First-principles data

* amorphous Si3N4, surface groups: 4.3 NH2/nm² + 4.3 NH/nm², reaction N-H* + HfCp(NMe2)3 → N-Hf(C5H5)(NMe2)2* + HNMe2 (HfCp(NMe2)3 = (cyclopentadienyl)tris(dimethylamido)hafnium) at a full inhibitor layer of hexafluoroacetylacetone (enol) (bound by Hhfac + NH2* → C5HO2F6* + NH3; 1.7 per nm²), 1.16 nm² supercell, gas pressure 10 Pa: transition-state theory on r2SCAN+rVV10 (remark: not checked against measurements; an unconfirmed saddle; its edge-sharing tetrahedra may be unusually reactive; one patch of a glass that a learned potential made; the slab has a lower form; with estimated vibrations) Arrhenius activation energy for reaction from the adsorbed state (250 °C) 1.76 eV, lg(A/s⁻¹) for the forward reaction of the adsorbed reactant, T = 250 °C 11.0, base-10 logarithm of the unimolecular rate constant from the adsorbed state in s⁻¹ at 250 °C -5.9, log10 of the reactive sticking probability at 250 °C -21.3
* a-SiO2 with a surface OH coverage of 4.1 per nm², reaction O-H* + Hf(NMe2)4 → O-Hf(NMe2)3* + HNMe2 (Hf(NMe2)4 = tetrakis(dimethylamido)hafnium) at a full inhibitor layer of butyl(dimethylamino)dimethylsilane (bound by SiMe2(nBu)(NMe2) + H* → SiC6H15* + C2H7N; 2.1 per nm²), less one molecule per cell,, 1.45 nm² supercell, gas pressure 10 Pa: transition-state theory on r2SCAN+rVV10 (remark: not checked against measurements; from a constrained structure, not a true saddle; one patch of a glass that a learned potential made; the slab has a lower form; with estimated vibrations) Arrhenius activation energy for reaction from the adsorbed state (250 °C) 0.09 eV, lg(A/s⁻¹) for the forward reaction of the adsorbed reactant, T = 250 °C 9.9, base-10 logarithm of the unimolecular rate constant from the adsorbed state in s⁻¹ at 250 °C 9.0, log10 of the backward rate constant (s⁻¹) at 250 °C 2.6, log10 of the reactive sticking probability at 250 °C -0.5
* bare W(110), reaction HfCp2Me2 → Hf(C5H5)2Me* + Me* (HfCp2Me2 = bis(cyclopentadienyl)dimethylhafnium) at a full inhibitor layer of pyridine (bound by pyridine → C5H4N* + ½ H2; 4.7 per nm²), 1.48 nm² cell, gas at 10 Pa: transition-state theory on r2SCAN+rVV10 (remark: not checked against measurements; a higher saddle may lie on the way; the reference layer relaxed to a lower form; with estimated vibrations) Arrhenius activation energy for reaction from the adsorbed state (250 °C) 3.16 eV, lg(A/s⁻¹) for the forward reaction of the adsorbed reactant, T = 250 °C 10.0, base-10 logarithm of the unimolecular rate constant from the adsorbed state in s⁻¹ at 250 °C -20.4, log10 of the backward rate constant (s⁻¹) at 250 °C -7.1, log10 of the reactive sticking probability at 250 °C -32.7
* a-Al2O3 with a surface OH coverage of 7.2 per nm², reaction O-H* + MoO2Cl2 → O-MoO2Cl* + HCl at a full inhibitor layer of trichloro(propyl)silane (bound by Si(nPr)Cl3 + H* → SiC3H7Cl2* + HCl; 2.7 per nm²), less one molecule per cell,, 1.11 nm² supercell, gas pressure 10 Pa: transition-state theory on optB88-vdW//r2SCAN+rVV10 (remark: not checked against measurements; a higher saddle may lie on the way; one patch of a glass that a learned potential made; the slab has a lower form; with estimated vibrations) Arrhenius activation energy for reaction from the adsorbed state (400 °C) 0.73 eV, base-10 logarithm of the unimolecular rate constant from the adsorbed state in s⁻¹ at 400 °C 7.8, log10 of the backward rate constant (s⁻¹) at 400 °C 8.6, log10 of the reactive sticking probability at 400 °C -2.2
* a-HfO2 with a surface OH coverage of 6.7 per nm², reaction Hf(NMe2)4 → HfC8H24N4(H)* (in which the surface's O-H bond parts, with what it took from the surface in brackets; Hf(NMe2)4 = tetrakis(dimethylamido)hafnium) at a full inhibitor layer of hexanethiol (bound by HexSH + OH* → C6H13S* + H2O; 4.2 per nm²), less one molecule per cell,, 1.19 nm² supercell, gas pressure 10 Pa: transition-state theory on r2SCAN+rVV10 (remark: not checked against measurements; from a constrained structure, not a true saddle; one patch of a glass that a learned potential made; the reference layer relaxed to a lower form; the top may be a constrained point on the way into the layer; with estimated vibrations) Arrhenius activation energy for reaction from the adsorbed state (250 °C) 0.44 eV, lg(A/s⁻¹) for the forward reaction of the adsorbed reactant, T = 250 °C 12.1, base-10 logarithm of the unimolecular rate constant from the adsorbed state in s⁻¹ at 250 °C 7.9, log10 of the backward rate constant (s⁻¹) at 250 °C 11.1, log10(r_fwd / s⁻¹) per site at 250 °C, reverse reaction neglected -0.7
* a-InGaZnO4 with a surface OH coverage of 6.9 per nm², reaction O-H* + HfCl4 → O-HfCl3* + HCl, 1.16 nm² supercell, gas pressure 10 Pa: transition-state theory on HSE06-D3(BJ)//r2SCAN+rVV10 (remark: r2SCAN+rVV10 missed its lab check on sticking probabilities; includes a rearrangement of the surface; one patch of a glass that a learned potential made; the adsorbed molecule has a nearly broken bond; the slab has a lower form) Arrhenius activation energy for reaction from the adsorbed state (250 °C) 1.43 eV, base-10 logarithm of the unimolecular rate constant from the adsorbed state in s⁻¹ at 250 °C -1.0
* clean TiN(100), reaction [C4H9N]H* + Ru(EtCp)2 → [C4H9N]Ru(EtCp)* + EtCpH (Ru(EtCp)2 = bis(ethylcyclopentadienyl)ruthenium) at a full inhibitor layer of butylamine (bound by BuNH2 → C4H10N* + ½ H2; 5.6 per nm²), less one molecule per cell,, 1.78 nm² supercell, gas pressure 10 Pa: transition-state theory on rev-vdW-DF2//r2SCAN+rVV10 (remark: not checked against measurements; a lower path may exist; from a constrained structure, not a true saddle; with estimated vibrations) Arrhenius activation energy for reaction from the adsorbed state (250 °C) 6.31 eV, base-10 logarithm of the unimolecular rate constant from the adsorbed state in s⁻¹ at 250 °C -47.3, log10 of the reactive sticking probability at 250 °C -59.1
* Ru (0001), bare, reaction Ru(chd)(CO)3 → Ru(chd)(CO)2* + CO* (Ru(chd)(CO)3 = tricarbonyl(1,3-cyclohexadiene)ruthenium) at a full inhibitor layer of butylphosphonic acid (bound by BuPO3H2 → PC4H10O3* + ½ H2; 5.7 per nm²), 1.57 nm² supercell, gas pressure 10 Pa: transition-state theory on optB88-vdW//r2SCAN+rVV10 (remark: not checked against measurements; a surface atom is drawn up, over an unknown barrier; from a constrained structure, not a true saddle; other bonds change too; the reference layer relaxed to a lower form; the top may be a constrained point on the way into the layer; with estimated vibrations) Arrhenius activation energy for reaction from the adsorbed state (250 °C) 5.97 eV, base-10 logarithm of the unimolecular rate constant from the adsorbed state in s⁻¹ at 250 °C -47.3, log10 of the reactive sticking probability at 250 °C -59.2
* Cu (111), bare, reaction Ru(EtCp)2 → C14H17Ru* + H* (by C-H scission; Ru(EtCp)2 = bis(ethylcyclopentadienyl)ruthenium) at a full inhibitor layer of ethanol (bound by EtOH → C2H5O* + ½ H2; 4.7 per nm²), 1.48 nm² supercell, gas pressure 10 Pa: transition-state theory on rev-vdW-DF2//r2SCAN+rVV10 (remark: not checked against measurements; an unconfirmed saddle; the inhibitors move aside, over an unknown barrier; with estimated vibrations) Arrhenius activation energy for reaction from the adsorbed state (250 °C) 1.56 eV, base-10 logarithm of the unimolecular rate constant from the adsorbed state in s⁻¹ at 250 °C -1.2, log10 of the backward rate constant (s⁻¹) at 250 °C 6.7, log10 of the reactive sticking probability at 250 °C -15.6
* hydroxylated m-ZrO2(-111) surface (4.5 bridging OH/nm²), reaction O-H* + MoOF4 → O-MoOF3* + HF, 1.33 nm² supercell, gas pressure 10 Pa: transition-state theory on rev-vdW-DF2//r2SCAN+rVV10 (remark: this method missed its lab check on sticking probabilities; a lower path may exist; includes a rearrangement of the surface) Arrhenius activation energy for reaction from the adsorbed state (250 °C) 0.67 eV, base-10 logarithm of the unimolecular rate constant from the adsorbed state in s⁻¹ at 250 °C 6.4
* Mo (110), bare, reaction MoO2Br2 → MoO2Br* + Br* at a full inhibitor layer of bis(dimethylamino)dimethylsilane (bound by SiMe2(NMe2)2 → SiC6H17N2* + ½ H2; 2.0 per nm²), less one molecule per cell,, 1.54 nm² supercell, gas pressure 10 Pa: transition-state theory on optB88-vdW//r2SCAN+rVV10 (remark: not checked against measurements; an unconfirmed saddle; with estimated vibrations) Arrhenius activation energy for reaction from the adsorbed state (400 °C) 0.49 eV, base-10 logarithm of the unimolecular rate constant from the adsorbed state in s⁻¹ at 400 °C 9.6, log10(r_fwd / s⁻¹) per site at 400 °C, reverse reaction neglected 4.1
* a-Ta2O5 with a surface OH coverage of 4.7 per nm², reaction O-H* + HfCl4 → O-HfCl3* + HCl at a full inhibitor layer of butanethiol (bound by BuSH + OH* → C4H9S* + H2O; 3.1 per nm²), less one molecule per cell,, 1.27 nm² supercell, gas pressure 10 Pa: transition-state theory on ωB97M-V//r2SCAN+rVV10 (remark: not checked against measurements; an unconfirmed saddle; one patch of a glass that a learned potential made; the slab has a lower form; with estimated vibrations) Arrhenius activation energy for reaction from the adsorbed state (250 °C) 0.87 eV, base-10 logarithm of the unimolecular rate constant from the adsorbed state in s⁻¹ at 250 °C 4.8, log10 of the backward rate constant (s⁻¹) at 250 °C 12.5, log10 of the reactive sticking probability at 250 °C 0.0
* Cu2O(100) with 5.6 bridging OH per nm² (a model of copper's native oxide), reaction Ru(EtCp)2 → C14H17Ru* + H* (by C-H scission, and then H2O leaves to the gas; Ru(EtCp)2 = bis(ethylcyclopentadienyl)ruthenium) at a full inhibitor layer of bis(dimethylamino)dimethylsilane (bound by SiMe2(NMe2)2 + H* → SiC4H12N* + C2H7N; 1.4 per nm²), 1.43 nm² cell, gas at 10 Pa: transition-state theory on optB88-vdW//r2SCAN+rVV10 (remark: not checked against measurements; with estimated vibrations) Arrhenius activation energy for reaction from the adsorbed state (250 °C) 1.50 eV, base-10 logarithm of the unimolecular rate constant from the adsorbed state in s⁻¹ at 250 °C -1.5, log10 of the backward rate constant (s⁻¹) at 250 °C 10.5, Arrhenius activation energy of the gaseous product's desorption step, 250 °C 0.61 eV, log10[k_des(product) (s⁻¹)] at 250 °C 10.6, log10 of the reactive sticking probability at 250 °C -11.3